DFT results

Formula  Symmetry  System  Method  Remark  Result
complexation equilibrium [Hf(OH)₄(H₂O)₂] + H⁺ + Br⁻ ⇌ [HfBr(OH)₃(H₂O)₂] + H₂O in aqueous medium  -  -  PBE0-D3(BJ)/SMD//B3LYP-D4 with no outer waters and a literature proton hydration energy  not checked against measurements, and ωB97M-V/SMD's mean absolute error on binding constants is 8.1 log units  log K value for the reaction at 25 °C 8.8
Si–N bond rupture upon HCl attack on the silicon nitride model compound Si(NH₂)₃-N(SiH₃)₂ in aqueous media  -  extra explicit H2O: 3, etchant: 1 mol/L, preassociated, pathway: direct, no adduct  ωB97M-V/C-PCM//B3LYP-D4  this method missed its lab check  relative Gibbs energy of the pre-reactive complex (25 °C, separated reactants as zero) -31.3 kJ/mol; relative free energy of the TS (Si-Cl formation and Si-N cleavage, separated reactants = 0, 25 °C) 62.3 kJ/mol; relative free energy of the product complex (PC) at 25 °C, with the sum of the isolated reactants set to zero -39.2 kJ/mol
MoO2Cl2 adsorbed on fluorinated monoclinic HfO2(-111), with 18.3 F per nm²  -  coverage 0.76 per nm², intact  HSE06-D3//r²SCAN+rVV10  not checked against measurements; the surface is metastable, as it has a lower form; a bond of the surface opens  binding energy to the surface (negative if bound) -1.22 eV
C at the Ir(111)/Ti(0001) coincidence interface  -  A = 1.02 nm² per solute, coincidence lattice of 16:13 surface meshes, azimuthal rotation 13.9°, Ti strained by 2.7% and 2.7%  DFT-r2SCAN  this method missed its lab check; an idealized interface, with no sites tried inside the Ti; the interface's composition is only metastable; a lower structure may exist; the conductor would break within itself first  Rice-Wang change in work of separation per solute atom, solute on the Ir fracture surface (negative if embrittling) 0.03 eV; solute-induced change in work of separation, with the solute on the Ir side after fracture 0.00 J/m²
Mn substituting for Si at the (110) twin boundary in MnP-type NiSi  -  1.47 solute atoms per nm²  DFT-r2SCAN  -  minimum Mn-Si distance 2.45 Å; minimum Mn-Ni distance 2.46 Å; QTAIM (Bader) atomic charge of the Mn solute 0.72 e; change in grain boundary normal expansion with respect to the clean boundary 0.00 Å; Mn dopant magnetic moment 3.70 Bohr magnetons
reaction Mo((CH3)3CN)2(N(CH3)2)2* → Mo((CH3)3CN)(N(CH3)2)2* + (CH3)3CN* on Mo(110) precovered with 9.1 O per nm²  -  supercell area of 1.75 nm²  harmonic transition-state theory on rev-vdW-DF2  this method missed its lab check on clean surfaces' barriers; the layer rearranges into a higher form than its reference, and a lower one may exist  log10(kf/s⁻¹) at 200 °C 8.7; log10(kf/s⁻¹) at 300 °C 9.5; log10(kf/s⁻¹) at 400 °C 10.1
β-gallium(III) oxide  -  complex of a substitutional S impurity at the O site and a substitutional Be impurity at the Ga site, charge +3, at a 6-fold site of Ga and a 4-fold site of O, C1 but nearly Cs symmetry, local vibrational mode: the 3rd highest of 3  DFT-r2SCAN  the structure may be metastable in r2SCAN; may lie within the host's longitudinal optical band  fractional contribution of the defect's beryllium atom to the kinetic energy of the mode 0.48; fractional contribution to the kinetic energy of the mode from one oxygen atom located 1.58 Å from the defect beryllium 0.28; kinetic energy distribution (KED) fraction for the more strongly contributing of 2 O atoms located 1.58 Å from the defect S 0.05; fractional contribution of the defect's sulfur atom to the kinetic energy of the mode 0.03; kinetic energy distribution (KED) fraction for the more weakly contributing of 2 O atoms located 1.58 Å from the defect S 0.02
lone Li atom on a substrate-free pristine 1H-WS₂ single layer  -  -  HSE06+rVV10 on r²SCAN+rVV10 geometries  not checked against measurements  barrier to cross the sheet from its landing position 4.49 eV
SiOC(CH₃)(CHC(CH₃)(O))* → acac* + Si* on the Ru(101̄1) surface  -  acac: acetylacetonate  harmonic transition-state theory on RPBE//rev-vdW-DF2  -  log10(kf/s⁻¹) at 200 °C 3.9; log10(kf/s⁻¹) at 300 °C 5.6; log10(kf/s⁻¹) at 400 °C 6.8; common logarithm of the rate constant of the back reaction in s⁻¹ per site, at 300 °C and unit coverages 3.0
CHOH* dissociation to COH* + H* on the NiAl(110) surface exposing both Al and Ni  -  -  harmonic transition-state theory on RPBE//rev-vdW-DF2  -  log10(kf/s⁻¹) at 200 °C 8.1; log10(kf/s⁻¹) at 300 °C 9.1; log10(kf/s⁻¹) at 400 °C 9.9; common logarithm of the rate constant of the back reaction in s⁻¹ per site, at 300 °C and unit coverages 6.5
Σ49 (9-14)[11-2] symmetric tilt grain boundary in bcc Nb  -  -  r²SCAN + Landauer transport  this method missed its lab check; a lower structure may exist  specific resistance 0.787 fΩ m²; mean electron reflectivity 60.0 %; Landauer conductance per unit area 0.7624 ×10¹⁵ S/m²
Ti5Si3  P63/mcm  Al migration by the interstitial mechanism  RPBE on r²SCAN geometries  not checked against measurements  energy barrier for migration parallel to [001] 2.13 eV; upper limit on the migration energy for diffusion in all three dimensions 3.92 eV; solution energy at the highest saddle point, relative to bulk Al 2.97 eV; true interstitial energy above the ground-state configuration on a host lattice site 0.53 eV; diffusion barrier between interstitial sites, excluding paths that rest on a host atom's site 1.60 eV